Q: What does r2SCAN+rVV10//rev-vdW-DF2 give for AlHBr2* → AlBr2* + H* over the clean Al-terminated D023-ZrAl3(110) surface (remark: this method puts whole depositions too far uphill)?
A: The reaction energy relative to isolated adsorbed species, without coadsorbate interactions is 0.20 eV.

Q: What does optB88-vdW//rev-vdW-DF2 give for CH2CHNH2* → CHCHNH2* + H* on the Al-terminated Ni2Al3(10-11) surface (remark: not checked against measurements)?
A: The reaction energy relative to isolated adsorbed species, without coadsorbate interactions is 0.13 eV.

Task: estimate the rev-vdW-DF2 on r2SCAN+rVV10 geometries result for the reaction Ge-S + NH3 → Ge-NH2 + H-S of one molecule with one Ge-S bond in a-GeS2 (lowest among the bonds of this kind examined) (remark: the same calculation in r2SCAN+rVV10 missed its lab check on reaction energies; a learned potential made the glass; includes a settling of the glass itself).
Answer: product-state energy with the free molecule plus empty glass as the zero of energy (negative = more stable) -0.74 eV

Q: What does rev-vdW-DF2 give for CHC* → C2* + H* on Rh(100) (remark: not checked against measurements)?
A: The reaction energy relative to isolated adsorbed species, without coadsorbate interactions is 0.84 eV.

Q: What does r2SCAN+rVV10 give for the reaction PH3(g) → PH2* + H* (dissociative adsorption) at two atoms of one trimer (bare As and bare As) on bare InAs(111)B surface in its (2×2) phase (cell cross-section 1.92 nm² parallel to the surface) (remark: not checked against measurements; other bonds change too)?
A: The reaction energy with the separated reactants as the zero of energy, to the product is 1.26 eV.

Q: What does optB88-vdW//rev-vdW-DF2 give for CHCCCHCO* → CHCCCHC* + O* on Ir(100) (remark: not checked against measurements)?
A: The reaction energy relative to isolated adsorbed species, without coadsorbate interactions is 0.34 eV.

Task: estimate the r2SCAN+rVV10//rev-vdW-DF2 result for the reaction (EtCp)* → cyclo[C(CHCH3)CHCHCHCH]* + H* on Al-terminated NiAl(100) (remark: not checked against measurements).
Answer: reaction energy relative to isolated adsorbed species, without coadsorbate interactions -0.37 eV

Task: estimate the rev-vdW-DF2//r2SCAN+rVV10 result for the etch step (*Ge)2(*SiH)Ge• + FNO(g) → (*Ge)2(*SiH)GeF + NO(g) (the dangling bond taking F from FNO) on H-covered Si0.5Ge0.5(100) surface (2×1, 1 H on each dimer atom) (computational cell spanning 1.22 nm² in the surface plane) (remark: not checked against measurements; one random arrangement of the alloy).
Answer: energy of the adsorbed products relative to the separated reactants -1.88 eV

Q: What does optB88-vdW//rev-vdW-DF2 give for the reaction Cu(hfac)2* → Cu(CF3C(O)CC(CF3)O)(hfac)* + H* on Al/Cu-terminated η2-CuAl(001) (axes b < c < a) (hfac: hexafluoroacetylacetonate) (remark: this method puts whole depositions too far uphill)?
A: The reaction energy relative to isolated adsorbed species, without coadsorbate interactions is -0.26 eV.

Q: What does HSE06-D3(BJ)//r2SCAN+rVV10 give for the reaction O-Al(iBu)2* → O-AlH(iBu)* + Me2C=CH2 (β-hydride elimination; following O-H* + Al(iBu)3 → O-Al(iBu)2* + isobutane; the grafted Al is bonded to one O and one OH of the surface) on (101) face of α-cristobalite (SiO2) bearing 4.9 single silanols (≡Si–OH) per square nanometre (calculated in a cell of 1.63 square nanometers) (remark: not checked against measurements)?
A: The reaction energy to the separated products is 2.05 eV, the reaction energy at the most stable site found, to the separated products is 1.29 eV, the reaction energy to the bound products, pre-desorption is 1.22 eV and the volatile by-product desorption energy is 0.83 eV.

Task: estimate the PBE0-D3(BJ) on r2SCAN+rVV10 geometries result for the reaction Si-N + H2S → Si-SH + H-N of one molecule with one Si-N bond in amorphous Si2N2O (at one 1.75 Å bond picked as typical, with the attacked Si bonded to 1 O and 3 N, and the leaving N to 3 Si at angles of 87° and 134° to the bond) (remark: the same calculation in r2SCAN+rVV10 missed its lab check on reaction energies; a learned potential made the glass; the attacked bond doesn't fully break).
Answer: product-state energy with the free molecule plus empty glass as the zero of energy (negative = more stable) 2.37 eV

Task: estimate the r2SCAN on r2SCAN+rVV10 geometries result for the reaction Si-O + HCl → Si-Cl + H-O of one molecule with one Si-O bond in amorphous SiOCN with 11% H (modelled as Si40O40N18C10H14) (mean over 3 typical bonds) (remark: the same calculation in r2SCAN+rVV10 missed its lab check on reaction energies; the glass is a bond-switching model; many such bonds gave no path; at some sites the attacked bond doesn't fully break).
Answer: product-state energy with the free molecule plus empty glass as the zero of energy (negative = more stable) 1.97 eV